First-principles data

Formula, Space group, System, Theory, Remark, Result
Ru₂HfSi₂, I4/mmm, "Ge(Si) defect, on 1 of 10 sublattice sites", HSE12s, -, DOS within ~0.4 eV of EF 0.262 states/eV per atom
Zn₇AgBa₂, P4̄m2, -, DFT (PBEsol), -, DOS within ~0.4 eV of EF 0.619 states/eV per atom
Ga₃FeMg₂, Cmcm, -, mTASK, -, DOS within ~0.4 eV of EF 0.302 states/eV per atom; spin polarization P close to the Fermi level -15.18 %; largest on-site spin moment 2.714 μB
Mg14InBi, P-6m2, "neutral Mg vacancy (next to 2 In and 10 Mg), 48-atom cell", hybrid DFT (HSE06), doubtful, DOS within ~0.4 eV of EF 0.340 states/eV per atom
NbW3S3Se5, P3m1, "Cl substituting for S (site 1 of 3), 1 in 9", GFN1-xTB (tight binding), -, DOS within ~0.4 eV of EF 0.360 states/eV per atom
Cu₂Ag₇, P3̄m1, -, TM, -, DOS within ~0.4 eV of EF 0.279 states/eV per atom
Ti2Al2Hf2C5, R-3m, "neutral Hf-on-Al antisite, 33-atom cell", vdW-DF, -, DOS within ~0.4 eV of EF 0.314 states/eV per atom
Ta₅HfC₆, P4/mmm, "Cl(C) defect (site 3 of 4), on 1 of 24 sublattice sites", r²SCAN+SOC, -, DOS within ~0.4 eV of EF 0.282 states/eV per atom
americium monoantimonide, R3̄m, "Cd(Sb) defect, on 1 of 14 sublattice sites", DFT (LDA), doubtful, DOS within ~0.4 eV of EF 2.537 states/eV per atom
NiCo₃Si₈, P4/mmm, "Mn(Co) defect (site 1 of 2), on 1 of 12 sublattice sites", hybrid DFT (HSE06), -, DOS within ~0.4 eV of EF 0.261 states/eV per atom
InRh₂U₂, P4/mbm, "Pt(Rh) defect, 25% Pt doping", DFT (r2SCAN), -, DOS within ~0.4 eV of EF 1.242 states/eV per atom; spin polarization P close to the Fermi level 49.93 %; M_tot per cell 8.972 μB; largest on-site spin moment 2.197 μB
BaSr2Ag6, P6/mmm, "neutral Ag interstitial, 27-atom cell", DFT (PBEsol), -, DOS within ~0.4 eV of EF 0.392 states/eV per atom
V₃B₄, C2/m, -, DFT (PBEsol), -, DOS within ~0.4 eV of EF 0.394 states/eV per atom
Pd₉MnSc₂, P4/mmm, "neutral Oᵢ defect, cell size N_atoms = 24", MGGAC, -, DOS within ~0.4 eV of EF 0.594 states/eV per atom; spin polarization P close to the Fermi level -5.52 %; M_tot per cell 9.626 μB; largest on-site spin moment 4.246 μB
WTa₃Ca₃N₇Cl, Cm, close dopant pair, DFT (PBEsol), -, DOS within ~0.4 eV of EF 0.346 states/eV per atom
Zr4Co7Ge6, Im-3m, "Al substituting for Co (6-fold site), 1 in 14", DFT (r2SCAN), -, DOS within ~0.4 eV of EF 0.625 states/eV per atom
Al₅CuTi₆, Cmmm, "neutral Ti(Al) defect (site 2 of 3), cell size N_atoms = 36", TM, -, DOS within ~0.4 eV of EF 0.960 states/eV per atom
Mg2ScPd2, P-3m1, "Cu substituting for Mg, 1 in 12", DFT (LDA), -, DOS within ~0.4 eV of EF 0.533 states/eV per atom
orthorhombic tungsten diphosphide, -, "Al(W) defect, 12.5% Al doping", DFT (PBEsol), -, DOS within ~0.4 eV of EF 0.231 states/eV per atom
TiNiSi-type SnPdLa, -, -, r²SCAN-L, -, DOS within ~0.4 eV of EF 0.697 states/eV per atom
Ni₂YbSi₂, I4/mmm, "Ag(Ni) defect, on 1 of 10 sublattice sites", DFT (r2SCAN), "doubtful: the average over energy may be far from the value at the Fermi level itself, and can even change the other way", DOS within ~0.4 eV of EF 2.494 states/eV per atom
InZr₂, Cmcm, -, r²SCAN+SOC, -, DOS within ~0.4 eV of EF 0.950 states/eV per atom
BiSn₂Pd₉, P4/mmm, "Zn(Sn) defect, on 1 of 4 sublattice sites", hybrid DFT (HSE06), "doubtful: the average over energy may be far from the value at the Fermi level itself, and can even change the other way", DOS within ~0.4 eV of EF 0.238 states/eV per atom
Lu₄Se₃S, Pm3̄m, -, r²SCAN+D4, -, DOS within ~0.4 eV of EF 0.450 states/eV per atom